Relaxed structures from a DFT study of these cases:
- an N dangling bond (backed by two Si) with O in place of the N near the interface of nitrided SiO2 on Si(110)
- an N dangling bond (backed by two Si) near the interface of nitrided SiO2 on Si(110)

They can include metastable forms and reference structures, such as a clean host or a free molecule. Learned potentials proposed many of the starting structures, and made any amorphous part.

A periodic cell (H3N7O69Si155, charge -2), relaxed in r2SCAN:
234
Lattice="10.8886 0 0 0 11.5491 0 -0.726 -0.4287 31.4864" pbc="T T T"
Si 1.366 7.839 0.556
Si 2.569 5.701 0.704
Si 7.794 1.831 0.88
Si 6.728 7.567 0.931
Si 2.862 9.594 0.888
Si 1.333 11.43 0.945
Si 6.574 11.404 0.936
Si 8.017 5.587 0.95
Si 8.011 9.529 1.043
Si 2.436 1.978 1.089
Si 1.111 3.916 1.092
Si 6.565 3.771 1.166
Si -0.059 7.683 2.611
Si 9.373 1.842 2.706
Si 3.877 5.777 2.742
Si 9.399 5.785 2.83
Si 5.35 7.605 2.848
Si 10.646 3.815 2.937
Si 4.008 9.542 2.903
Si 9.421 9.577 2.903
Si 5.268 11.492 2.884
Si 10.808 11.494 2.856
Si 3.846 1.842 2.974
Si 5.159 3.806 2.979
Si 8.019 1.862 4.675
Si 2.531 5.729 4.686
Si 1.185 7.651 4.659
Si 6.67 -0.054 4.77
Si 1.188 3.791 4.798
Si 6.658 3.802 4.784
Si 8.017 5.737 4.753
Si 6.66 7.639 4.791
Si 2.558 9.549 4.755
Si 8.024 9.557 4.799
Si 1.201 11.481 4.818
Si 2.528 1.855 4.88
Si 9.352 1.854 6.641
Si 3.905 5.696 6.626
Si 10.713 7.624 6.614
Si 5.279 -0.089 6.69
Si 10.7 -0.087 6.708
Si 5.281 3.769 6.694
Si 10.707 3.772 6.7
Si 9.356 5.704 6.686
Si 5.265 7.615 6.679
Si 3.909 9.543 6.686
Si 9.35 9.543 6.729
Si 3.926 1.848 6.755
Si 2.534 5.67 8.549
Si 1.174 -0.1 8.626
Si 6.619 -0.101 8.631
Si 2.535 1.815 8.648
Si 7.975 1.821 8.566
Si 1.181 3.748 8.611
Si 6.626 3.756 8.613
Si 7.983 5.675 8.602
Si 1.176 7.601 8.559
Si 6.616 7.597 8.607
Si 2.527 9.521 8.588
Si 7.97 9.516 8.631
Si -0.208 -0.128 10.526
Si 5.234 -0.127 10.548
Si 9.327 1.801 10.5
Si -0.201 3.721 10.504
Si 5.234 3.727 10.502
Si 3.878 5.657 10.484
Si 9.334 5.657 10.534
Si -0.2 7.576 10.494
Si 5.229 7.578 10.503
Si 3.874 9.507 10.517
Si 3.882 1.803 10.573
Si 9.326 9.502 10.556
Si 7.937 1.766 12.403
Si 1.15 3.705 12.425
Si 6.595 3.703 12.411
Si 2.506 5.635 12.394
Si 7.941 5.637 12.438
Si 1.145 7.564 12.434
Si 6.585 7.565 12.423
Si 2.509 9.485 12.436
Si 1.143 -0.141 12.455
Si 6.582 -0.145 12.489
Si 2.51 1.766 12.487
Si 7.948 9.477 12.476
Si 9.263 1.739 14.341
Si -0.294 3.673 14.274
Si 5.202 3.663 14.294
Si 3.895 5.614 14.291
Si 5.229 7.559 14.339
Si -0.244 -0.164 14.358
Si 3.855 1.737 14.437
Si 9.288 5.622 14.375
Si -0.236 7.547 14.359
Si 3.881 9.492 14.353
Si 9.299 9.471 14.412
Si 5.26 -0.168 14.463
Si 1.077 3.683 16.14
Si 2.462 5.571 16.137
Si 6.556 3.647 16.187
Si 1.236 7.558 16.203
Si 6.648 7.58 16.223
Si 2.508 9.516 16.249
Si 1.043 -0.182 16.323
Si 7.919 1.741 16.279
Si 2.384 1.76 16.299
Si 7.885 5.592 16.288
Si 8.041 9.465 16.414
Si 6.58 -0.214 16.469
Si 3.888 5.598 17.954
Si 5.185 7.522 17.999
Si -0.199 3.731 18.069
Si 5.196 3.678 18.07
Si 9.392 5.66 18.076
Si -0.03 7.457 18.135
Si 3.714 1.747 18.224
Si 9.287 1.828 18.184
Si 3.759 9.344 18.235
Si -0.29 -0.109 18.302
Si 5.052 -0.14 18.333
Si 9.451 9.339 18.373
O 0.909 3.93 19.303
O 6.298 3.982 19.307
H 8.424 1.888 19.401
O 3.171 5.788 19.436
O 5.906 7.429 19.482
O 2.73 8.868 19.464
O 0.684 0.198 19.605
O 9.024 5.897 19.705
N 0.623 7.051 19.764
O 8.596 8.999 19.762
O 5.591 0.358 19.878
N 3.128 1.396 19.901
Si 1.821 8.029 20.532
Si 1.628 1.014 20.62
Si 10.25 6.304 20.725
Si 4.584 1.256 20.83
Si 1.015 3.873 20.922
Si 5.974 4.011 20.897
Si 3.414 5.641 21.029
O 4.945 2.806 21.133
Si 5.882 7.106 21.055
O 0.861 2.3 21.287
N 5.16 5.514 21.335
Si 8.518 8.429 21.28
O 1.072 9.193 21.396
O 2.478 4.381 21.452
O 7.39 7.298 21.536
N -0.254 4.85 21.597
O 7.321 3.555 21.701
N 2.791 7.121 21.702
O 9.804 7.531 21.705
O 1.982 0.073 21.879
O 5.111 8.265 21.898
O 8.286 9.736 22.191
O 4.636 0.628 22.317
O 8.228 0.893 22.321
Si 1.681 10.186 22.507
Si 7.792 2.415 22.781
Si 3.772 8.088 22.787
O 3.044 9.505 23.06
Si 8.028 11.012 23.123
Si 9.992 4.494 23.165
O 9.16 3.087 23.369
Si 5.493 0.746 23.684
O 6.464 2.092 23.722
O 8.967 5.645 23.66
O 0.638 10.405 23.69
O 6.518 11.032 23.726
O 0.464 4.479 24.065
O 4.206 7.54 24.26
O 9.036 10.868 24.372
O 6.741 6.854 24.527
O 4.409 0.683 24.896
Si -0.354 10.631 24.912
Si 8.152 6.167 24.962
Si 5.324 6.985 25.301
Si 0.919 5.209 25.427
O 0.782 6.845 25.387
O 0.044 0.421 25.736
O 4.841 5.519 25.735
O 9.042 7.311 25.674
O 2.393 4.671 25.837
H 7.869 5.052 25.873
O -0.226 9.324 25.866
Si -0.374 7.738 26.159
Si 4.133 -0.063 26.31
O 4.967 10.124 26.293
O -0.236 4.785 26.48
Si 3.82 4.692 26.642
O 5.55 7.758 26.722
O 2.605 11.082 26.712
O 4.594 3.282 26.865
Si -0.433 0.821 27.232
O 8.967 0.184 27.375
Si 5.625 9.207 27.441
O 4.73 0.816 27.517
O -0.445 2.406 27.472
O 7.151 9.71 27.648
O -0.268 7.469 27.75
Si -0.181 3.951 27.847
Si 4.821 2.292 28.136
O 3.576 5.336 28.11
Si 1.904 10.764 28.163
O 0.612 0.172 28.287
O 1.49 9.215 28.394
Si 8.213 10.693 28.362
O 1.278 4.169 28.484
O 9.618 4.573 28.862
O 4.821 9.269 28.868
O 6.198 2.304 28.982
Si 0.701 7.906 28.971
O 9.364 9.766 29.011
O 3.621 2.678 29.133
Si 2.319 5.23 29.14
O 1.759 6.728 29.24
O 2.967 11.09 29.339
O 7.463 0.034 29.478
O 8.602 2.442 29.775
Si 7.267 1.566 29.994
Si 4.013 10.073 30.057
Si 9.149 3.885 30.251
N -0.088 8.072 30.501
Si 9.713 9.408 30.55
Si 3.492 3.151 30.672
N 2.662 4.669 30.717
O 8.11 4.862 31.005
O 3.158 9.099 31.04
O 5.007 10.944 30.981
O -0.47 3.556 31.167
H 5.136 7.176 31.201
O 8.315 9.035 31.241
O -0.493 10.731 31.205
O 4.958 3.417 31.258
O 2.789 1.89 31.373

A periodic cell (H3N7O69Si155), relaxed in r2SCAN:
234
Lattice="10.8886 0 0 0 11.5491 0 -0.726 -0.4287 31.4864" pbc="T T T"
Si 1.329 7.785 0.522
Si 2.53 5.649 0.68
Si 7.757 1.779 0.863
Si 7.962 5.531 0.929
Si 6.672 7.508 0.911
Si 2.82 9.545 0.861
Si 1.28 11.373 0.921
Si 6.538 11.352 0.914
Si 7.962 9.467 1.015
Si 2.381 1.925 1.057
Si 1.065 3.869 1.067
Si 6.515 3.708 1.151
Si 10.787 7.627 2.589
Si 9.327 1.783 2.689
Si 3.828 5.719 2.725
Si 9.355 5.727 2.804
Si 5.3 7.548 2.833
Si 10.758 11.435 2.839
Si 3.795 1.779 2.946
Si 10.603 3.757 2.919
Si 3.957 9.483 2.884
Si 9.372 9.515 2.879
Si 5.221 11.432 2.863
Si 5.106 3.746 2.964
Si 1.137 7.597 4.64
Si 7.98 1.811 4.663
Si 2.49 5.679 4.676
Si 7.98 5.69 4.737
Si 2.515 9.496 4.742
Si 6.626 11.443 4.747
Si 1.149 3.735 4.778
Si 6.615 3.751 4.762
Si 6.618 7.588 4.77
Si 7.984 9.509 4.783
Si 1.153 11.425 4.801
Si 2.487 1.799 4.861
Si 9.32 1.816 6.627
Si 3.874 5.664 6.612
Si 10.682 7.592 6.611
Si 3.9 1.814 6.729
Si 5.258 3.747 6.684
Si 10.682 3.741 6.689
Si 9.326 5.665 6.67
Si 5.238 7.588 6.672
Si 3.879 9.511 6.667
Si 9.316 9.508 6.713
Si 5.254 11.432 6.678
Si 10.67 11.431 6.701
Si 1.158 -0.111 8.611
Si 6.601 -0.117 8.618
Si 2.527 1.811 8.641
Si 7.961 1.811 8.568
Si 1.164 3.735 8.597
Si 6.607 3.742 8.603
Si 2.52 5.664 8.551
Si 7.968 5.667 8.602
Si 1.156 7.587 8.552
Si 6.595 7.583 8.6
Si 2.516 9.514 8.588
Si 7.957 9.506 8.632
Si -0.201 -0.115 10.532
Si 9.328 1.808 10.497
Si -0.198 3.734 10.51
Si 5.237 3.74 10.513
Si 3.871 5.662 10.485
Si 9.331 5.664 10.53
Si -0.196 7.59 10.503
Si 5.231 7.588 10.514
Si 3.871 9.511 10.517
Si 5.239 -0.119 10.554
Si 3.883 1.809 10.565
Si 9.325 9.51 10.552
Si 7.955 1.8 12.416
Si 1.159 3.727 12.429
Si 6.606 3.729 12.42
Si 2.515 5.664 12.411
Si 1.155 7.591 12.443
Si 6.596 7.595 12.432
Si 2.524 9.516 12.45
Si 1.158 -0.115 12.458
Si 6.599 -0.117 12.489
Si 2.528 1.798 12.495
Si 7.954 5.67 12.453
Si 7.966 9.51 12.486
Si -0.271 3.721 14.291
Si 5.225 3.712 14.316
Si 3.915 5.66 14.304
Si -0.215 -0.116 14.369
Si 3.88 1.78 14.443
Si 9.286 1.781 14.351
Si 9.308 5.667 14.387
Si -0.209 7.592 14.381
Si 5.255 7.607 14.359
Si 3.908 9.54 14.362
Si 9.327 9.517 14.42
Si 5.292 -0.119 14.471
Si 1.107 3.735 16.151
Si 6.582 3.696 16.207
Si 2.493 5.624 16.153
Si 1.269 7.611 16.218
Si 6.679 7.632 16.241
Si 1.072 -0.131 16.335
Si 2.413 1.813 16.314
Si 7.946 1.793 16.297
Si 7.912 5.644 16.302
Si 2.541 9.571 16.262
Si 8.073 9.516 16.427
Si 6.613 -0.165 16.479
Si 3.92 5.641 17.971
Si 5.212 7.569 18.021
Si 5.223 3.719 18.094
Si -0.168 3.776 18.084
Si 9.425 5.706 18.085
Si 3.737 1.788 18.244
Si 9.316 1.876 18.201
Si 0.001 7.504 18.152
Si -0.268 -0.067 18.322
Si 3.785 9.388 18.25
Si 5.078 -0.095 18.351
Si 9.477 9.378 18.391
O 0.941 3.968 19.306
O 6.323 4.02 19.321
H 8.446 1.949 19.409
O 3.193 5.822 19.439
O 5.919 7.477 19.502
O 2.747 8.907 19.457
O 0.712 0.232 19.61
O 9.049 5.943 19.701
N 0.648 7.089 19.768
O 8.615 9.027 19.76
O 5.62 0.407 19.882
N 3.15 1.421 19.905
Si 1.845 8.069 20.542
Si 1.651 1.045 20.638
Si 10.272 6.339 20.736
Si 4.605 1.292 20.845
Si 1.034 3.909 20.931
Si 5.991 4.044 20.917
Si 3.433 5.677 21.039
O 4.948 2.846 21.128
Si 5.9 7.139 21.078
O 0.879 2.335 21.285
N 5.176 5.548 21.341
Si 8.533 8.459 21.287
O 1.096 9.236 21.393
O 2.497 4.418 21.455
O 7.415 7.317 21.535
N -0.244 4.877 21.592
O 7.328 3.571 21.717
N 2.813 7.159 21.7
O 9.829 7.57 21.706
O 2.002 0.105 21.892
O 5.133 8.295 21.925
O 8.281 9.765 22.18
O 4.652 0.655 22.321
O 8.227 0.908 22.335
Si 1.698 10.217 22.522
Si 7.794 2.428 22.801
Si 3.786 8.114 22.805
O 3.058 9.531 23.075
Si 8.026 11.026 23.136
Si 9.995 4.506 23.161
O 9.169 3.099 23.37
O 8.97 5.66 23.645
Si 5.495 0.759 23.701
O 6.464 2.108 23.74
O 0.643 10.427 23.693
O 6.518 11.044 23.74
O 0.471 4.477 24.05
O 4.197 7.532 24.265
O 9.035 10.856 24.377
O 6.729 6.838 24.522
O 4.397 0.676 24.898
Si -0.355 10.626 24.916
Si 8.147 6.165 24.952
Si 5.314 6.959 25.3
Si 0.913 5.195 25.422
O 0.778 6.829 25.381
O 0.029 0.414 25.748
O 4.827 5.492 25.727
O 9.033 7.313 25.664
O 2.378 4.647 25.844
H 7.876 5.042 25.857
O -0.216 9.312 25.861
Si -0.378 7.726 26.145
Si 4.106 -0.087 26.3
O 4.914 10.084 26.278
O -0.256 4.766 26.462
Si 3.809 4.665 26.636
O 5.532 7.724 26.725
O 2.574 11.077 26.712
O 4.58 3.252 26.861
Si -0.461 0.807 27.239
O 8.94 0.165 27.38
Si 5.589 9.179 27.424
O 4.72 0.775 27.515
O -0.477 2.389 27.483
O 7.11 9.697 27.626
O -0.271 7.438 27.736
Si -0.215 3.938 27.832
Si 4.796 2.255 28.123
O 3.562 5.3 28.112
Si 1.872 10.75 28.159
O 0.577 0.15 28.3
Si 8.18 10.662 28.344
O 1.467 9.198 28.402
O 1.238 4.163 28.486
O 9.574 4.551 28.847
O 4.789 9.239 28.858
O 6.163 2.271 28.99
Si 0.69 7.878 28.956
O 9.319 9.716 28.994
O 3.583 2.631 29.115
Si 2.297 5.207 29.128
O 1.758 6.712 29.255
O 2.933 11.069 29.342
O 7.435 -0.013 29.482
O 8.573 2.399 29.773
Si 7.239 1.522 29.974
Si 3.977 10.041 30.037
Si 9.103 3.853 30.224
N -0.121 8.025 30.485
Si 9.664 9.347 30.525
Si 3.446 3.1 30.648
N 2.627 4.624 30.709
O 8.051 4.811 30.992
O 3.13 9.065 31.035
O 4.969 10.908 30.973
O -0.52 3.539 31.158
H 5.074 7.112 31.189
O 8.275 8.954 31.229
O -0.56 10.672 31.205
O 4.908 3.356 31.253
O 2.741 1.841 31.357

A periodic cell (H3N7O69Si155, charge +2), relaxed in r2SCAN:
234
Lattice="10.8886 0 0 0 11.5491 0 -0.726 -0.4287 31.4864" pbc="T T T"
Si 1.318 7.791 0.502
Si 2.524 5.651 0.664
Si 2.814 9.548 0.849
Si 7.752 1.782 0.855
Si 7.948 5.537 0.914
Si 6.652 7.514 0.9
Si 1.261 11.375 0.909
Si 6.526 11.363 0.904
Si 2.364 1.929 1.045
Si 7.947 9.469 1.004
Si 6.505 3.712 1.142
Si 1.048 3.88 1.055
Si 10.779 7.632 2.573
Si 9.309 1.791 2.682
Si 3.817 5.724 2.712
Si 9.344 5.737 2.788
Si 5.287 7.551 2.824
Si 10.746 11.437 2.832
Si 3.774 1.787 2.938
Si 10.591 3.758 2.912
Si 3.941 9.493 2.88
Si 9.356 9.522 2.871
Si 5.208 11.435 2.857
Si 5.094 3.745 2.959
Si 1.123 7.605 4.624
Si 7.971 1.812 4.662
Si 2.482 5.679 4.664
Si 7.972 5.69 4.721
Si 2.504 9.497 4.736
Si 6.609 11.453 4.743
Si 1.133 3.745 4.768
Si 6.601 3.759 4.753
Si 6.605 7.598 4.76
Si 7.974 9.511 4.775
Si 1.137 11.433 4.795
Si 2.474 1.799 4.859
Si 9.306 1.823 6.624
Si 3.858 5.674 6.603
Si 10.675 7.589 6.6
Si 3.885 1.824 6.726
Si 5.246 3.747 6.68
Si 10.672 3.74 6.684
Si 9.309 5.675 6.66
Si 5.231 7.587 6.664
Si 3.865 9.52 6.662
Si 9.304 9.516 6.707
Si 5.243 11.432 6.677
Si 10.662 11.429 6.7
Si 2.512 5.662 8.547
Si 1.14 7.596 8.546
Si 1.146 -0.103 8.611
Si 6.586 -0.109 8.616
Si 2.519 1.809 8.642
Si 7.954 1.808 8.568
Si 1.15 3.744 8.591
Si 6.592 3.75 8.597
Si 7.96 5.665 8.597
Si 6.581 7.592 8.596
Si 2.51 9.51 8.587
Si 7.952 9.503 8.63
Si -0.207 -0.119 10.536
Si 9.315 1.815 10.498
Si -0.205 3.731 10.51
Si 5.231 3.736 10.515
Si 3.858 5.67 10.483
Si 9.316 5.67 10.528
Si -0.202 7.585 10.504
Si 5.227 7.584 10.517
Si 3.858 9.517 10.52
Si 5.233 -0.123 10.558
Si 3.871 1.816 10.567
Si 9.312 9.517 10.554
Si 7.95 1.795 12.423
Si 1.148 3.733 12.43
Si 6.594 3.735 12.423
Si 2.511 5.66 12.415
Si 1.144 7.596 12.445
Si 6.588 7.599 12.438
Si 1.146 -0.109 12.463
Si 6.589 -0.111 12.495
Si 2.52 1.795 12.502
Si 7.951 5.663 12.457
Si 2.518 9.511 12.455
Si 7.962 9.505 12.492
Si -0.273 3.714 14.3
Si 5.219 3.707 14.325
Si 3.905 5.666 14.311
Si -0.219 -0.121 14.379
Si 3.867 1.785 14.45
Si 9.275 1.786 14.36
Si 9.298 5.673 14.397
Si -0.209 7.585 14.392
Si 5.253 7.602 14.369
Si 3.901 9.545 14.367
Si 9.317 9.522 14.429
Si 5.287 -0.122 14.479
Si 1.097 3.737 16.164
Si 6.575 3.699 16.214
Si 2.491 5.614 16.164
Si 1.262 7.614 16.231
Si 1.06 -0.13 16.347
Si 2.412 1.802 16.331
Si 7.948 1.789 16.314
Si 7.91 5.637 16.314
Si 6.671 7.639 16.253
Si 2.539 9.566 16.267
Si 8.074 9.511 16.44
Si 6.602 -0.157 16.487
Si 3.907 5.645 17.989
Si 5.215 7.57 18.041
Si 5.236 3.721 18.112
Si -0.167 3.769 18.104
Si 9.415 5.709 18.101
Si 9.307 1.875 18.223
Si 0.006 7.494 18.171
Si -0.268 -0.073 18.34
Si 3.722 1.805 18.267
Si 3.767 9.394 18.263
Si 5.083 -0.098 18.37
Si 9.468 9.374 18.408
O 0.936 3.977 19.317
O 6.328 4.04 19.329
H 8.435 1.932 19.429
O 3.187 5.807 19.451
O 5.902 7.497 19.52
O 2.74 8.889 19.454
O 0.717 0.232 19.612
O 9.045 5.935 19.71
N 0.641 7.088 19.78
O 8.611 9.011 19.765
O 5.623 0.421 19.881
N 3.15 1.414 19.909
Si 1.839 8.068 20.562
Si 1.649 1.042 20.653
Si 10.264 6.335 20.757
Si 4.608 1.299 20.86
Si 5.993 4.052 20.933
Si 1.028 3.911 20.951
O 4.938 2.858 21.11
Si 3.429 5.675 21.059
Si 5.892 7.146 21.102
O 0.876 2.333 21.282
N 5.172 5.553 21.348
Si 8.527 8.46 21.306
O 1.094 9.245 21.394
O 2.493 4.414 21.467
O 7.412 7.314 21.538
N -0.253 4.873 21.6
O 7.324 3.565 21.724
N 2.81 7.16 21.708
O 9.825 7.574 21.714
O 2.011 0.102 21.896
O 5.125 8.301 21.941
O 8.27 9.774 22.178
O 4.655 0.662 22.327
O 8.22 0.908 22.345
Si 1.69 10.22 22.538
Si 7.791 2.426 22.818
Si 3.78 8.116 22.828
O 3.046 9.529 23.09
Si 8.018 11.027 23.15
Si 9.988 4.505 23.18
O 9.165 3.098 23.381
O 8.963 5.662 23.65
Si 5.49 0.762 23.717
O 6.457 2.112 23.749
O 0.623 10.441 23.688
O 6.507 11.045 23.747
O 0.474 4.48 24.048
O 4.19 7.525 24.278
O 9.023 10.847 24.389
O 6.726 6.844 24.524
O 4.383 0.679 24.902
Si -0.363 10.632 24.926
Si 8.145 6.173 24.96
Si 5.314 6.956 25.31
Si 0.915 5.202 25.419
O 0.78 6.836 25.372
O 4.834 5.486 25.73
O 9.035 7.326 25.657
O 0.017 0.423 25.751
O 2.377 4.652 25.844
H 7.876 5.054 25.87
O -0.207 9.319 25.867
Si -0.375 7.731 26.139
Si 4.092 -0.087 26.303
O 4.888 10.077 26.273
O -0.259 4.776 26.455
Si 3.808 4.664 26.634
O 5.528 7.722 26.734
O 2.558 11.09 26.717
O 4.571 3.247 26.858
Si -0.473 0.819 27.24
O 8.926 0.18 27.383
Si 5.576 9.182 27.419
O 4.719 0.767 27.518
O -0.489 2.401 27.485
O 7.092 9.713 27.619
O -0.265 7.434 27.73
Si -0.224 3.95 27.824
Si 4.786 2.249 28.117
O 3.56 5.3 28.111
Si 1.856 10.764 28.161
O 0.559 0.159 28.307
Si 8.167 10.669 28.335
O 1.459 9.21 28.414
O 1.223 4.179 28.49
O 9.56 4.566 28.838
Si 0.689 7.882 28.948
O 4.78 9.248 28.859
O 6.15 2.274 28.993
O 9.303 9.715 28.985
O 3.572 2.625 29.111
Si 2.292 5.218 29.119
O 1.76 6.724 29.27
O 2.916 11.081 29.349
O 7.432 -0.013 29.491
O 8.564 2.407 29.775
Si 7.233 1.525 29.959
Si 3.967 10.054 30.027
Si 9.085 3.868 30.209
N -0.134 8.026 30.48
Si 9.648 9.345 30.511
Si 3.437 3.102 30.637
N 2.621 4.628 30.704
O 8.029 4.824 30.98
O 3.131 9.077 31.041
O 4.957 10.921 30.971
O -0.546 3.563 31.161
H 5.049 7.11 31.181
O 8.264 8.951 31.228
O -0.578 10.667 31.204
O 4.896 3.357 31.253
O 2.73 1.851 31.362

A periodic cell (H3N7O69Si155, charge +1, net moment 1 μB), relaxed in r2SCAN:
234
Lattice="10.8886 0 0 0 11.5491 0 -0.726 -0.4287 31.4864" pbc="T T T"
Si 1.329 7.787 0.512
Si 2.53 5.65 0.672
Si 7.758 1.78 0.858
Si 7.959 5.534 0.922
Si 6.667 7.51 0.905
Si 2.82 9.546 0.854
Si 1.276 11.374 0.913
Si 6.537 11.356 0.909
Si 2.377 1.927 1.05
Si 7.959 9.467 1.009
Si 6.515 3.709 1.147
Si 1.062 3.874 1.06
Si 10.786 7.628 2.58
Si 9.322 1.785 2.684
Si 3.826 5.72 2.718
Si 9.354 5.73 2.797
Si 5.297 7.549 2.827
Si 10.756 11.435 2.834
Si 3.789 1.781 2.941
Si 10.601 3.757 2.914
Si 3.953 9.486 2.88
Si 9.369 9.517 2.874
Si 5.218 11.433 2.858
Si 5.102 3.745 2.96
Si 1.134 7.599 4.631
Si 7.978 1.811 4.66
Si 2.489 5.678 4.669
Si 7.979 5.689 4.728
Si 2.513 9.495 4.737
Si 6.622 11.447 4.743
Si 1.144 3.738 4.771
Si 6.612 3.753 4.756
Si 6.615 7.592 4.764
Si 7.983 9.509 4.777
Si 1.149 11.427 4.796
Si 2.484 1.798 4.859
Si 9.316 1.818 6.623
Si 3.869 5.667 6.606
Si 10.681 7.589 6.604
Si 3.896 1.817 6.726
Si 5.255 3.745 6.68
Si 10.68 3.739 6.685
Si 9.321 5.668 6.664
Si 5.237 7.585 6.666
Si 3.875 9.514 6.663
Si 9.313 9.51 6.708
Si 5.252 11.43 6.675
Si 10.669 11.428 6.698
Si 2.519 5.661 8.547
Si 1.151 7.59 8.548
Si 1.154 -0.109 8.609
Si 6.596 -0.115 8.615
Si 2.526 1.808 8.64
Si 7.96 1.807 8.566
Si 1.16 3.738 8.592
Si 6.602 3.744 8.598
Si 7.967 5.664 8.598
Si 6.59 7.585 8.596
Si 2.516 9.509 8.586
Si 7.957 9.502 8.629
Si -0.201 -0.119 10.533
Si 9.324 1.81 10.495
Si -0.198 3.73 10.508
Si 5.237 3.735 10.512
Si 3.867 5.665 10.482
Si 9.326 5.665 10.528
Si -0.196 7.585 10.502
Si 5.232 7.583 10.514
Si 3.867 9.512 10.517
Si 5.239 -0.123 10.554
Si 3.88 1.811 10.565
Si 9.321 9.512 10.552
Si 7.956 1.795 12.418
Si 1.156 3.728 12.428
Si 6.602 3.73 12.42
Si 2.516 5.659 12.412
Si 1.152 7.592 12.443
Si 6.595 7.595 12.433
Si 1.155 -0.113 12.459
Si 6.597 -0.116 12.491
Si 2.527 1.794 12.498
Si 7.956 5.664 12.454
Si 2.524 9.511 12.451
Si 7.967 9.505 12.488
Si -0.269 3.715 14.295
Si 5.225 3.707 14.319
Si 3.913 5.661 14.306
Si -0.214 -0.121 14.373
Si 3.876 1.781 14.445
Si 9.284 1.782 14.355
Si 9.306 5.668 14.392
Si -0.205 7.586 14.386
Si 5.258 7.602 14.363
Si 3.908 9.541 14.364
Si 9.325 9.518 14.424
Si 5.293 -0.123 14.474
Si 1.105 3.735 16.157
Si 6.582 3.697 16.21
Si 2.495 5.617 16.158
Si 1.27 7.611 16.224
Si 6.679 7.635 16.246
Si 1.069 -0.132 16.34
Si 2.416 1.806 16.322
Si 7.951 1.79 16.305
Si 7.915 5.639 16.308
Si 2.543 9.567 16.264
Si 8.078 9.512 16.433
Si 6.611 -0.163 16.482
Si 3.918 5.642 17.98
Si 5.218 7.568 18.03
Si 5.233 3.718 18.102
Si -0.164 3.771 18.094
Si 9.424 5.706 18.092
Si 9.315 1.874 18.211
Si 0.008 7.497 18.161
Si -0.265 -0.071 18.331
Si 3.733 1.795 18.255
Si 3.78 9.39 18.256
Si 5.085 -0.097 18.359
Si 9.477 9.374 18.399
O 0.942 3.972 19.311
O 6.33 4.029 19.323
H 8.442 1.939 19.418
O 3.194 5.814 19.444
O 5.915 7.486 19.509
O 2.748 8.897 19.455
O 0.719 0.231 19.61
O 9.051 5.938 19.705
N 0.649 7.088 19.773
O 8.617 9.018 19.762
O 5.626 0.414 19.88
N 3.154 1.417 19.906
Si 1.655 1.043 20.644
Si 1.846 8.067 20.552
Si 10.272 6.336 20.747
Si 4.611 1.294 20.851
Si 1.035 3.909 20.94
Si 5.997 4.047 20.924
Si 3.435 5.675 21.048
O 4.948 2.851 21.118
Si 5.901 7.142 21.089
O 0.882 2.333 21.282
N 5.179 5.549 21.343
Si 8.534 8.459 21.296
O 1.099 9.239 21.393
O 2.499 4.415 21.459
O 7.418 7.315 21.535
N -0.244 4.875 21.596
O 7.331 3.567 21.719
N 2.816 7.159 21.703
O 9.832 7.571 21.71
O 2.011 0.103 21.893
O 5.133 8.297 21.931
O 8.28 9.769 22.178
O 4.658 0.657 22.323
O 8.229 0.907 22.339
Si 1.698 10.218 22.529
Si 7.797 2.426 22.808
Si 3.788 8.114 22.816
O 3.057 9.529 23.081
Si 8.027 11.026 23.142
Si 9.996 4.505 23.171
O 9.172 3.098 23.374
O 8.971 5.66 23.647
Si 5.497 0.76 23.708
O 6.465 2.109 23.743
O 0.638 10.434 23.69
O 6.517 11.044 23.742
O 0.477 4.478 24.048
O 4.199 7.528 24.27
O 9.034 10.851 24.382
O 6.732 6.84 24.522
O 4.394 0.676 24.899
Si -0.354 10.629 24.921
Si 8.151 6.169 24.956
Si 5.319 6.957 25.305
Si 0.919 5.197 25.421
O 0.784 6.832 25.376
O 0.028 0.419 25.749
O 4.834 5.489 25.728
O 9.04 7.32 25.659
O 2.382 4.648 25.843
H 7.881 5.048 25.863
O -0.206 9.315 25.863
Si -0.371 7.728 26.142
Si 4.104 -0.087 26.301
O 4.906 10.08 26.274
O -0.254 4.77 26.458
Si 3.813 4.664 26.635
O 5.535 7.723 26.729
O 2.571 11.083 26.713
O 4.581 3.249 26.859
Si -0.462 0.812 27.239
O 8.938 0.172 27.381
Si 5.588 9.181 27.422
O 4.723 0.771 27.515
O -0.479 2.395 27.483
O 7.106 9.705 27.621
O -0.263 7.436 27.732
Si -0.215 3.944 27.828
Si 4.796 2.252 28.12
O 3.565 5.299 28.112
Si 1.869 10.757 28.159
O 0.573 0.155 28.303
Si 8.179 10.665 28.339
O 1.467 9.204 28.406
O 1.235 4.171 28.486
O 9.571 4.558 28.842
O 4.789 9.244 28.858
O 6.162 2.271 28.99
Si 0.694 7.879 28.951
O 9.316 9.715 28.989
O 3.583 2.628 29.113
Si 2.299 5.212 29.124
O 1.764 6.718 29.261
O 2.93 11.075 29.344
O 7.439 -0.013 29.486
O 8.574 2.402 29.773
Si 7.241 1.523 29.966
Si 3.976 10.047 30.032
Si 9.1 3.86 30.217
N -0.122 8.025 30.482
Si 9.661 9.346 30.518
Si 3.447 3.101 30.643
N 2.627 4.625 30.707
O 8.045 4.816 30.987
O 3.134 9.071 31.037
O 4.968 10.914 30.972
O -0.527 3.551 31.158
H 5.066 7.111 31.184
O 8.274 8.952 31.228
O -0.565 10.67 31.204
O 4.908 3.359 31.253
O 2.744 1.845 31.361
